Computed values

MgSrSbBr (R-3m, #166) | r²SCAN+rVV10 | calculated energy band gap: 1.8 eV
PbIF (P4/nmm) | r²SCAN+rVV10 | volumetric mass density: 7.43 g/cm³ | formation energy with respect to competing phases: -15 meV per atom | energy of cohesion: 3.50 eV per atom
PdFe3Zr2 (R-3m, #166), (11-23)-oriented surface | DFT (r2SCAN) | surface energy σ: 2.2 J m⁻²
Al4PtRu3 (Pmmm, #47), (001)-oriented surface | the study of adsorption in the RPA (on RPBE's orbitals and structures) | RPA energy of CO bound to a single surface atom minus that at its lowest-energy other site: -0.51 eV